According to RPBE, a single Rh adatom on Cu(111) (remark: the same calculation in r2SCAN+rVV10 missed its lab check on metal adatoms; functionals disagree on its spin) has an adsorption energy relative to the free atom (negative = bound) of -2.979 eV. According to DFT (r2SCAN), an O atom (bonded to 3 In and 1 Ga; 2.70 Å from the defect) at an O vacancy (charge +2; the missing O was bonded to 3 In and 1 Ga; nearest metals In at 2.2 Å, In at 2.4 Å, Ga at 2.6 Å, In at 2.8 Å and In at 3.8 Å) in amorphous oxide with a metal composition of In:Ga:Zn = 4:1:1 (remark: not checked against measurements; a learned potential made the glass; without the cell's charged background, about 0.2 eV higher per unit of positive charge; with the core hole its sign may differ) has an initial-state ΔBE(O 1s) vs. the O mean in the defect-free film of 0.57 eV and a ΔE$_B$(O 1s, initial state) with respect to the same site in the defect-free cell of 0.18 eV. According to harmonic transition-state theory on RPBE//rev-vdW-DF2, the reaction Zn(C2H5)(acac)* → Zn(acac)* + C2H5* on Mo(110) (acac: acetylacetonate) (remark: a reactant or product has no intact minimum) has a log10 of the rate constant of the forward reaction in s⁻¹ at 200 °C of 2.9, a log10 of the rate constant of the forward reaction in s⁻¹ at 300 °C of 4.3, a log10 of the rate constant of the forward reaction in s⁻¹ at 400 °C of 5.3 and a log10 of the reaction probability per incident gas molecule at 300 °C of -4.9. At the ωB97M-V//ωB97X-D3(BJ) level, the gas-phase ion-pair dissociation e⁻ + SF$_2$Cl → SFCl⁺ + F⁻ + e⁻ (remark: not checked against measurements) shows a thermochemical threshold E$_{th}$(0 K) of 8.41 eV. According to r²SCAN+rVV10, the reaction Si-O + HBr → Si-Br + H-O of one molecule with one Si-O bond in porous organosilicate glass (SiCOH) with two methyl groups to three Si (modelled as Si27C18O45H54) (at one 1.64 Å bond picked for a low transition state, with the attacked Si bonded to 3 O and 1 C, and the leaving O to 2 Si at an angle of 128° to the bond, in the product) (remark: the glass is a bond-switching model) has a separation between the Si under attack and the departing O of 3.23 Å, a distance between the attacked Si and the Br of the molecule of 2.24 Å, a distance between the attacking molecule's bromine and the transferring hydrogen of 2.97 Å and an O(leaving)–H(transferred) distance of 0.97 Å. At the ωB97X-D3(BJ) level, gaseous Re(O)Me (name: methyloxorhenium) shows a r(Re-O) of 1.662 Å, a r(Re-C) of 2.055 Å and an angle C-Re-O of 123 deg. At the B2GP-PLYP-D3(BJ)//ωB97X-D3(BJ) level, the gas-phase DEA reaction GaCl(OH)$_2$ + e⁻ → Ga(OH)$_2$⁻ + Cl (remark: not checked against measurements) shows a thermochemical threshold E$_{th}$(0 K) of 2.24 eV. At the hybrid DFT (HSE06) level, a pair made of a vacant oxygen site and nitrogen substituting for oxygen in InGaZnO$_4$ (indium gallium zinc oxide) in P2/m (cation-ordered, O sites with 2 Ga + 2 Zn (mean 2.03 Å) and 3 In + 1 Zn (mean 2.12 Å) neighbours, moment 0 μB in charge state +3 and 1 μB in charge state +2) (remark: one charge is never the lowest (negative U); a lower electronic state was found; the pair isn't bound at some charges; an unsure charge correction; such values missed their lab check) shows a ΔE$_{rel}$ at q = +3, initial geometry q = +2 of 2.06 eV. According to r²SCAN+rVV10//rev-vdW-DF2, CCHCH$_2$CCCHCHC* dissociation into CCHCH$_2$CC* and CHCHC* on Ru(0001) (remark: not checked against measurements) has a surface reaction energy ΔE, each adsorbate in its own cell of 0.05 eV. According to ωB97X-D3(BJ), the entrance-channel complex of the gas-phase AlH(CH$_3$)$_2$ + HCOOH → Al(HCOO)(CH$_3$)$_2$ + H$_2$ protolysis (singlet spin state) has a hydrogen–hydrogen distance for the bond formed by the reaction of 1.34 Å and a Mayer bond index for the H-H bond formed by the reaction of 0.23. According to one-shot HSE06 on r²SCAN+rVV10 orbitals and geometries, an isolated slab with 8 metal-atom layers built from bulk ferroelectric Pca21 ZrO$_2$ in the (101) orientation (polar c direction, ε$_∥$ = +1.5% (biaxial), each 38 Å² cell carrying 1 extra OH⁻ on its positive surface and 1 extra H⁺ on its negative surface) (remark: this method missed its lab check; sensitive to the arrangement of H; the k-mesh can miss a band edge) has an IE from the bulk valence band edge (P⁺ face) of 8.16 eV and a bulk-referenced IP on the negative side of the polarization of 6.72 eV. At the HSE06-D3(BJ)//r²SCAN+rVV10 level, the reaction O-H* + SiMe2(nOct)(NMe2) → O-SiMe2(nOct)* + HNMe2 (SiMe2(nOct)(NMe2) = (dimethylamino)dimethyl(octyl)silane) on amorphous Al2O3 with 7.2 OH per nm² (2.22 nm² cell) (remark: not checked against measurements; one patch of a glass that a learned potential made; the slab has a lower form) shows a reaction energy to the adsorbed products, relative to the separated reactants of -1.72 eV, a ΔE$_{rxn}$ (separated reactants → separated products) of -1.22 eV, a net reaction energy with reactants and products at infinite separation and the surface annealed of -1.41 eV and a gaseous product desorption energy of 0.51 eV. According to HSE06-D3(BJ)//r²SCAN+rVV10, the reaction MoOF4 → MoOF3* + F* on amorphous HfO$_2$ with 6.7×10¹⁴ OH/cm² (1.19 nm² surface unit cell) (remark: r2SCAN+rVV10 missed its lab check on barriers; a higher saddle may lie on the way; one patch of a glass that a learned potential made; other bonds change too) has a ΔE‡ relative to the separated reactants of -1.56 eV. According to rev-vdW-DF2, the transition state for diffusion of H into the Si-terminated NiSi2(111) surface (2.0 H atoms/nm², between its most stable site up to 2.58 Å deep and that 2.58 to 5.16 Å deep) has a smaller of the two hydrogen normal-mode frequencies transverse to the reaction path with the host immobilized of 568 cm^-1 and an upper transverse-mode frequency of hydrogen in the rigid-lattice approximation of 838 cm^-1. According to RPBE, grain boundary diffusion of Cu along the Σ5 (210)[001] symmetric tilt grain boundary in fcc Al (remark: the same calculation in r2SCAN missed its lab check) has an activation energy for migration of the Cu–vacancy pair on Al sites along [001] of 0.67 eV, an activation energy for migration of the Cu–vacancy pair on Al sites along [1$\bar{2}$0] of 0.71 eV, a Cu interstitial/interstitialcy migration energy, [001] direction of 0.65 eV and a Cu interstitial/interstitialcy migration energy, [1$\bar{2}$0] direction of 0.95 eV. At the ωB97M-V//r²SCAN+rVV10 level, the reaction Al* + 3 F* + HI(g) → Al vacancy + AlF2I(g) + HF(g) at a top Al atom (originally bonded to 4 F and 2 O) on a-AlOF (rebuilt surface, 1.39 nm² simulation cell) (remark: r2SCAN+rVV10 missed its lab check on which materials etch; one site of one small amorphous model) shows a total reaction energy per atom removed of 5.72 eV. According to harmonic transition-state theory on r²SCAN+rVV10//rev-vdW-DF2, CH$_3$OH* ⟶ CH$_2$OH* + H* at the Si-terminated (011) facet of IrSi (lattice constants b < a < c) (remark: the same calculation in rev-vdW-DF2 missed its lab check on barriers) has a log10 of the rate constant of the forward reaction in s⁻¹ at 200 °C of -3.2, a log10 of the rate constant of the forward reaction in s⁻¹ at 300 °C of -0.5, a log10 of the rate constant of the forward reaction in s⁻¹ at 400 °C of 1.3, a log10 of the backward rate constant in site⁻¹ s⁻¹ at 300 °C and unit coverages of 0.1 and a log10 of the reaction probability per incident gas molecule at 300 °C of -7.0. At the RPBE on r²SCAN+rVV10 geometries level, a shorted metal-ferroelectric-metal structure of Pca2_1 ZrO$_2$(001) with Pd(111) as top and bottom electrodes (8 cation monolayers, single-domain state, abrupt contacts to face-centred cubic Pd strained onto the film, P defined relative to centrosymmetric cubic fluorite) (remark: the same calculation in r2SCAN+rVV10 missed its lab check; the electrode is strained by up to 5.9%; includes any change in the interface's bonding) shows a change in the interfacial barrier E$_C$ − E$_F$ on ferroelectric switching (P away from minus toward the electrode) of -0.30 eV. According to PBE0-D3(BJ)//ωB97X-D3(BJ), the reaction WOF(g) → WF(g) + O(g) (remark: not checked against measurements) has a bond dissociation energy at 0 K of 7.53 eV. At the optB88-vdW//r²SCAN+rVV10 level, the reaction Si-H* + SiMe3(NMe2) → Si-SiMe3* + HNMe2 (SiMe3(NMe2) = (dimethylamino)trimethylsilane) on β-Si$_3$N$_4$(0001) with Si-H and NH surface densities of 6.0 and 6.0 nm⁻² (1.50 nm² surface unit cell) (remark: not checked against measurements) shows a reaction energy to the adsorbed products, relative to the separated reactants of -0.06 eV, a ΔE$_{rxn}$ (separated reactants → separated products) of 0.46 eV and a gaseous product desorption energy of 0.53 eV. According to binary-encounter-Bethe (BEB) theory on Hartree-Fock orbitals with an ωB97M-V threshold, gaseous Al(acac)3 (name: tris(acetylacetonato)aluminium) (remark: not checked against measurements) has a ⟨σ$_{ion}$ v⟩ for Maxwellian electrons at kT_e = 2 eV of 1.3e-15 m³/s, a ⟨σ$_{ion}$ v⟩ for Maxwellian electrons at kT_e = 3 eV of 8.8e-15 m³/s, a ⟨σ$_{ion}$ v⟩ for Maxwellian electrons at kT_e = 5 eV of 5.3e-14 m³/s and a ⟨σ$_{ion}$ v⟩ for Maxwellian electrons at kT_e = 10 eV of 2.8e-13 m³/s. According to RPBE, AlAgLi$_2$ in F$\bar{4}$3m (remark: not checked against measurements) has a specific Sharvin conductance, (001) plane of 0.822 ×10¹⁵ S/m², a specific Sharvin conductance, (110) plane of 0.798 ×10¹⁵ S/m², a specific Sharvin conductance, (111) plane of 0.825 ×10¹⁵ S/m² and an orientation-averaged ballistic conductance per unit area of 0.815 ×10¹⁵ S/m². According to r²SCAN+rVV10, the band of the antisymmetric C-H stretch of CH3 bonded to C (6 modes per cell) at the reacting site after the step Si-H* + Hf(NEtMe)4 → Si-Hf(NEtMe)3* + HNEtMe on Si(100)-(2×1), with one H on each dimer atom (1.2 nm² cell) (remark: the product may have lower forms) has a mean bond distance of the stretching bonds of 1.094 Å and a Cartesian harmonic force constant k coupling the two atoms along their bond of 29.7 eV/Å². According to RPBE//rev-vdW-DF2, C$_2$H$_5$ adsorbed on the Si-terminated (112) surface of tetragonal MoSi$_2$ (remark: the same calculation in rev-vdW-DF2 missed its lab check) has a formation energy relative to CH$_4$(g) and H$_2$(g) of 0.76 eV.